DFT results

formula	space group	system	method	remark	result
CoTiAs	Pnma	vanadium substitutional on titanium, site fraction 1/8	HSEsol	-	near-Fermi-level density of states (DOS, window half-width ≈ 0.4 eV) 0.335 states/eV per atom; spin polarization ratio near the Fermi energy -11.82 %; total spin moment per cell 3.565 μ_B; largest on-site spin moment 1.283 μ_B
NiZr4C3	P63/mmc	phosphorus substitutional on carbon (P_C) (site 1 of 2), site fraction 1/18	HSE06	-	near-Fermi-level density of states (DOS, window half-width ≈ 0.4 eV) 0.244 states/eV per atom
B2 AlCo	Pm-3m	silicon substitutional on aluminum (Si_Al), site fraction 1/16	r2SCAN	-	near-Fermi-level density of states (DOS, window half-width ≈ 0.4 eV) 0.518 states/eV per atom
VMoMn4	F-43m	neutral V-on-Mo antisite, 24-atom cell	HSEsol	-	near-Fermi-level density of states (DOS, window half-width ≈ 0.4 eV) 0.783 states/eV per atom
VMoS4	-	chlorine substitutional on sulfur (Cl_S) (next to 2 Mo and 1 V) in a sheet, site fraction 1/24	HISS	-	near-Fermi-level density of states (DOS, window half-width ≈ 0.4 eV) 0.189 states/eV per atom
RuFe2Al3	P4/mmm	neutral Fe-on-Ru antisite, 24-atom cell	AM05	-	near-Fermi-level density of states (DOS, window half-width ≈ 0.4 eV) 0.921 states/eV per atom; spin polarization ratio near the Fermi energy -52.13 %; total spin moment per cell 12.6 μ_B; largest on-site spin moment 1.644 μ_B
NiTiSc	P-62m	-	HISS	-	near-Fermi-level density of states (DOS, window half-width ≈ 0.4 eV) 0.452 states/eV per atom
Al2NbTi	P4/mmm	tantalum substitutional on niobium (Ta_Nb), site fraction 1/8	r2SCAN	-	near-Fermi-level density of states (DOS, window half-width ≈ 0.4 eV) 0.561 states/eV per atom
Sc4RuCu2Ga	R-3m	-	PBEsol	-	near-Fermi-level density of states (DOS, window half-width ≈ 0.4 eV) 0.606 states/eV per atom
ordered Mo0.875W0.125N	C2/m	-	r2SCAN	-	near-Fermi-level density of states (DOS, window half-width ≈ 0.4 eV) 0.368 states/eV per atom; mixing energy relative to MoN and WN in the P63/mmc structure 8.223 meV atom⁻¹
W3Ta4	Fmmm	-	BEEF-vdW	-	near-Fermi-level density of states (DOS, window half-width ≈ 0.4 eV) 0.834 states/eV per atom
GaIn4Te3Se2	Cm	neutral missing selenium atom (v_Se) (next to 3 Ga and 3 In), simulation box of 30 atoms	mBEEF	-	near-Fermi-level density of states (DOS, window half-width ≈ 0.4 eV) 0.347 states/eV per atom
SrCaIr2Si2	P4mm	neutral Si vacancy (site 1 of 2), 24-atom cell	r2SCAN-L	-	near-Fermi-level density of states (DOS, window half-width ≈ 0.4 eV) 0.500 states/eV per atom
ZnCuTi6	P4/mmm	neutral missing copper atom (v_Cu), simulation box of 32 atoms	HSE06	doubtful: the average over energy may be far from the value at the Fermi level itself, and can even change the other way	near-Fermi-level density of states (DOS, window half-width ≈ 0.4 eV) 0.946 states/eV per atom
Pd3In7	Im-3m	-	HISS	-	near-Fermi-level density of states (DOS, window half-width ≈ 0.4 eV) 0.176 states/eV per atom
Ir3RuLa2	P63/mmc	-	WC	-	near-Fermi-level density of states (DOS, window half-width ≈ 0.4 eV) 0.820 states/eV per atom